Calculated properties

At the HSE06 on r2SCAN geometries level, an H on metal at an O vacancy holding one H (charge -1; with two electrons trapped on metals) in amorphous In-Ga-Zn oxide (In:Ga:Zn = 1:1:2) (remark: such values missed their lab check, which had only other elements; a learned potential made the glass; most sites may ionize in a larger cell; some sites include a lasting rearrangement of the glass; most sites are probably less stable than at charge +1) shows a size of the quadrupole coupling C_Q of ²H, mean over the 7 sites where it's bonded to 2 Zn of 0.054 MHz. According to optB88-vdW//rev-vdW-DF2, the reaction Rh(MeCp)(chd)(g) + 12 O2(g) → Rh(s) + 12 CO2(g) + 15/2 H2(g) (chd: 1,3-cyclohexadiene) (remark: this method missed its lab check, putting depositions too far uphill) has a ΔE_rxn (electronic) of -47.87 eV, a ΔrG at 200 °C, pi = 1 bar for every gas of -52.35 eV, a ΔrG at 300 °C, pi = 1 bar for every gas of -53.07 eV and a ΔrG at 400 °C, pi = 1 bar for every gas of -53.82 eV.